Simulation summary

PET-OMat-S (machine-learned potential) run on tetragonal Sc2PN [P4/mmm] (remark: doubtful: the cell and its end members may not have kept one structure) finished: energy relative to the composition-weighted average of ScN and ScP in their Fm-3m forms = 396.1 meV/atom
PET-OMat-S (machine-learned potential) run on cubic Sc4PN3 [Pm-3m] (remark: doubtful: the cell and its end members may not have kept one structure) finished: energy relative to the composition-weighted average of ScN and ScP in their Fm-3m forms = 345.6 meV/atom